Calculated properties

| formula | space group | system | functional | remark | result |
|---|---|---|---|---|---|
| monoclinic ZrO2 | P21/c | Si on Zr's site next to Ta on Zr's site, charge 0, spin 1/2, about C1 symmetry, nucleus: Ta with 7 O at 1.95 to 2.27 Å, part of the defect, 3.74 Å from the atom with the most spin | PBEsol on HSE06 geometries | transition-metal guests' couplings missed their lab check; this charge is never the stable one; the isotropic part lacks core polarization | A_dip(¹⁸¹Ta) (A∥ = A_iso + 2A_dip) -1.61 MHz |
| single interstitial Mn atom in a-InGaZnO4 | - | total charge +3, sample mean over the set of cells | HSE06 on r2SCAN geometries | not checked against measurements; a learned potential made the glass; a lower path may be missing | migration barrier over 10 Å from the lowest-energy site 3.06 eV |
| gas-phase reaction MoH2Cl3 + H2 → MoH3Cl2 + HCl | - | - | CCSD(T)//ωB97X-D3(BJ) | the same calculation in ωB97M-V missed its lab check on transition metals' reaction enthalpies | reaction enthalpy ΔHr (298 K) 88.4 kJ mol⁻¹ |
| ZB GaAs | - | V_{Ga}–Sn_{Ga} pair, charge 0, spin 1, about Cs symmetry, nucleus: As with 4 Ga at 2.45 to 2.48 Å, 4.1 Å from the atom with the most spin, mean of 2 alike | r2SCAN on HSE06 geometries | probably depends on the cell's size | ⁷⁵As nuclear quadrupole coupling constant 13.6 MHz; net spin within the atom's Voronoi cell 0.047 electrons |
| O dangling bond on a single Si near the SiO2/Si(001) interface (model 3) | - | 5.3 Å into the amorphous SiO2 from interface 1, total charge 0, reaction: O-H + H′2 → O-H′ + HH′ | r2SCAN+rVV10 | one path at one site in one model; the products have a lower arrangement; the same calculation in HSE06 missed its lab check | reverse barrier 2.80 eV; reaction energy, ΔE -0.06 eV |
| amorphous In-Ga-Zn oxide (In:Ga:Zn = 3:1:1) | - | O atom (neighbours Ga at 1.85 Å (which has 5 O), In at 2.09 Å (5 O), In at 2.21 Å (6 O)), defect-free, quenched sample 7, 1 eV broadening, energy scale calibrated to ZnO's measured peak | LAK with a full core hole on r2SCAN geometries | not checked against measurements; a learned potential made the glass | cross section at the 1st of 3 maxima in the O K-edge NEXAFS spectrum 0.75 Mb; cross section at the 2nd of 3 maxima in the O K-edge NEXAFS 0.84 Mb; O K-edge XANES peak cross-section (peak 3 of 3) 0.43 Mb |
| hydroxylated m-HfO2(-111) with 2.3 terminal and 2.3 bridging OH groups per nm² | - | band of the O-H stretch of OH bonded to Hf (one mode per cell) at the reacting site before the step O-H* + RuCp2 → O-Ru(C5H5)* + CpH, cell area 1.3 nm² | r2SCAN+rVV10 | not checked against measurements | IR intensity per cell from the dynamic dipole normal to the surface 9.8 km/mol |
| amorphous In-Ga-Zn oxide (In:Ga:Zn = 5:1:3) | - | In atom (bonded to 5 O; 3.24 Å from the defect) at interstitial H (charge -1; as H on metal; nearest metals Zn at 1.7 Å, In at 1.9 Å, Zn at 2.5 Å, Ga at 2.9 Å and In at 3.2 Å) | DFT (r2SCAN) | not checked against measurements; a learned potential made the glass; usually not the lowest form at this charge; without the cell's charged background, about 0.2 eV higher per unit of positive charge; with the core hole its sign may differ | In 1s BE shift (initial state only) vs. mean In BE of the defect-free film 0.29 eV; In 1s binding energy shift in the initial-state approximation, relative to the same atom without the defect 0.05 eV |